Calculated properties

## clean α-Al2O3(0001) surface, F atom (bonded to C, and to Al of the surface) of intact adsorbed CH2F2, coverage 0.73 × 10¹⁴ cm⁻²
r2SCAN ΔSCF on r2SCAN+rVV10 geometries results
remark: not checked against measurements
core-level F 1s binding-energy shift (relative to F bonded to C in gaseous CH2F2): 0.20 eV
initial-state part of the F 1s shift (relative to F bonded to C in gaseous CH2F2): 1.84 eV
final-state (screening) part of the F 1s shift (relative to F bonded to C in gaseous CH2F2): -1.64 eV

## Ir(111)-(2×2) with 0.25 ML of O in fcc sites, F atom (in C4F5; bonded to C; F-C 1.30 Å) of reacted hexafluorobutadiene (split into F (on Ir) and C4F5 (on Ir and O)), coverage 0.98 × 10¹⁴ cm⁻²
PBEsol ΔSCF on r2SCAN+rVV10 geometries results
remark: not checked against measurements; other products may be lower
core-level F 1s binding-energy shift (relative to F bonded to C in gaseous C4F6, F-C 1.31 Å, after adding the adsorbate-free surface's work function): -2.33 eV

## HfSiO4 in I41/amd, No. 141, defect pair of a Si vacancy defect and substitutional F on the O site (VSi–FO), charge -3, atom: F with 2 Hf at 2.02 to 2.21 Å and 2 O at 2.38 to 2.58 Å, part of the defect
HSE06 ΔSCF on r2SCAN geometries results
remark: such values missed their lab check, which had only other elements
core-level F 1s binding-energy shift (relative to F on O's site at charge +1): -4.48 eV

## (001)-oriented anatase TiO2 after surface hydroxylation (4.7 × 10¹⁴ terminal OH groups/cm²), F atom (bonded to Hf, and to Ti of the surface; one of 3 alike) of intact adsorbed HfF4, coverage 0.78 × 10¹⁴ cm⁻²
r2SCAN ΔSCF on r2SCAN+rVV10 geometries results
remark: not checked against measurements; the real surface's full reconstruction is left out
core-level F 1s binding-energy shift (relative to F bonded to Hf in gaseous HfF4): -2.20 eV
initial-state part of the F 1s shift (relative to F bonded to Hf in gaseous HfF4): -0.22 eV
final-state (screening) part of the F 1s shift (relative to F bonded to Hf in gaseous HfF4): -1.98 eV

## amorphous HfO2 surface with OH at an areal density of 6.7 nm⁻², F atom (bonded to C, and to Hf of the surface) of intact adsorbed CH2F2, coverage 0.84 × 10¹⁴ cm⁻²
HSE06 ΔSCF on r2SCAN+rVV10 geometries results
remark: not checked against measurements; one small patch, and a learned potential made the glass
core-level F 1s binding-energy shift (relative to F bonded to C in gaseous CH2F2): -1.02 eV

## pristine Co(0001), F atom (bonded to W, and to Co of the surface; F-W 1.94 Å, F-surface Co 2.14 Å; one of 2 alike) of intact adsorbed WF6, coverage 1.19 × 10¹⁴ cm⁻²
RPBE ΔSCF on r2SCAN+rVV10 geometries results
remark: not checked against measurements; partly dissociated, with a bond stretched by over 18%
core-level F 1s binding-energy shift (relative to F bonded to W in gaseous WF6, after adding the adsorbate-free surface's work function): -4.04 eV

## hydroxylated wurtzite ZnO(0001), with 5.6 bridging OH per nm², F atom (bonded to B, and to Zn of the surface; one of 2 alike) of intact adsorbed BF3, coverage 0.92 per nm²
PBEsol ΔSCF on r2SCAN+rVV10 geometries results
remark: not checked against measurements; the slab has an unscreened polarization field; a bond of the surface opens
core-level F 1s binding-energy shift (relative to F bonded to B in gaseous BF3): -5.50 eV

## bare bixbyite In2O3(111), F atom (in F5W; bonded to W; F-W 1.88 Å) of reacted WF6 (split into F5W (on In and O) and F (on In)), coverage 0.56 per nm²
PBEsol ΔSCF on r2SCAN+rVV10 geometries results
remark: not checked against measurements; other products may be lower; less sure, as electrons probably drifted into a level that the hole pulls down
core-level F 1s binding-energy shift (relative to F bonded to W in gaseous WF6): -3.07 eV